{"formula": "Ag7Ir", "sg": "Fm-3m", "case": "at p = 6 GPa", "xc": "LDA", "density of electronic states g(E) within roughly 0.2 eV on either side of the Fermi level [states/eV per atom]": 0.404}
{"formula": "SrScS2", "sg": "R-3m", "xc": "HSE06", "density of electronic states g(E) within roughly 0.2 eV on either side of the Fermi level [states/eV per atom]": 0.355, "mean carrier speed at the Fermi energy [10⁵ m/s]": 6.087, "isotropic shear modulus μ (Hill approximation) [GPa]": 50.89, "polycrystalline Young's modulus (Hill) [GPa]": 125.0, "elastic tensor component C11 [GPa]": 135.8, "elastic tensor component C12 [GPa]": 37.23}
{"formula": "Mn4Pt2CuAg", "sg": "C222", "case": "+2% biaxial strain in the (001) plane", "xc": "r²SCAN", "density of electronic states g(E) within roughly 0.2 eV on either side of the Fermi level [states/eV per atom]": 0.357, "largest local spin magnetic moment μ_spin [Bohr magnetons]": 3.829}
{"formula": "Ga4Ni2HfLu", "sg": "Amm2", "xc": "PBEsol", "density of electronic states g(E) within roughly 0.2 eV on either side of the Fermi level [states/eV per atom]": 0.239}
{"formula": "Mn2FeCoP4", "sg": "I-4", "xc": "PBEsol", "density of electronic states g(E) within roughly 0.2 eV on either side of the Fermi level [states/eV per atom]": 0.810, "spin polarization near EF [%]": -35.12, "largest local spin magnetic moment μ_spin [Bohr magnetons]": 1.353}
{"formula": "SnNbHfS6", "sg": "Cm", "xc": "LDA", "density of electronic states g(E) within roughly 0.2 eV on either side of the Fermi level [states/eV per atom]": 0.287}
{"formula": "PbTi3O", "sg": "Pm-3m", "case": "in the unit cell of Ti3SnO", "xc": "PBEsol", "density of electronic states g(E) within roughly 0.2 eV on either side of the Fermi level [states/eV per atom]": 1.231, "spin polarization near EF [%]": -8.97, "largest local spin magnetic moment μ_spin [Bohr magnetons]": 0.408}
{"formula": "ordered CaZn2Al0.5Ga1.5", "sg": "C222", "case": "in the unit cell of Ca2Zn4AlSn3", "xc": "HSEsol", "density of electronic states g(E) within roughly 0.2 eV on either side of the Fermi level [states/eV per atom]": 0.341}
{"formula": "MnB4", "sg": "Immm", "xc": "LDA", "density of electronic states g(E) within roughly 0.2 eV on either side of the Fermi level [states/eV per atom]": 0.208, "spin polarization near EF [%]": -3.54, "largest local spin magnetic moment μ_spin [Bohr magnetons]": 0.491}
{"formula": "PtNbS2Se2", "sg": "R3m", "case": "at p = 3 GPa", "xc": "LDA", "density of electronic states g(E) within roughly 0.2 eV on either side of the Fermi level [states/eV per atom]": 0.491}
{"formula": "TaW2", "sg": "Fd-3m", "xc": "SCAN", "density of electronic states g(E) within roughly 0.2 eV on either side of the Fermi level [states/eV per atom]": 0.861}
{"formula": "CuAg2Li3", "sg": "Amm2", "case": "biaxial ε∥ = -1%, (001) plane", "xc": "r²SCAN", "density of electronic states g(E) within roughly 0.2 eV on either side of the Fermi level [states/eV per atom]": 0.297, "energy relative to the unstrained structure [meV atom⁻¹]": 0.880, "average in-plane stress (σxx + σyy)/2 (tensile > 0) [GPa]": -0.750}